First-principles data

Formula & Symmetry & Functional & Spin splitting between the valence band edges [eV] & Width of the fully spin-polarized energy window above the CBM [eV] \\
\hline
Na2EuMgSb2 & Pmc21 & r2SCAN+rVV10 & 0.93 & 0.20 \\
Gd7CoI12 & P1 & r2SCAN+rVV10 & 0.55 & 0.06 \\
ZnV2S4 & Ima2 & r2SCAN & 0.58 & 0.01 \\
C$_{26}$H$_{18}$Br$_4$CuN$_4$O$_2$ & P$\bar{1}$ & r2SCAN+rVV10 & 0.01 & 1.79 \\
Rb$_3$Mn$_2$PaO$_8$ & C2 & r2SCAN+U & 1.65 & 1.39 \\
Sr$_2$V$_3$O$_8$ & C2/m & r2SCAN+U & 1.60 & 0.68 \\
C$_4$H$_{14}$Cl$_4$CuN$_2$ & P2$_1$/c & r2SCAN+rVV10 & 0.53 & 3.76 \\
EuZr(BO$_3$)$_2$ & R$\bar{3}$ & r2SCAN & 4.50 & 0.11 \\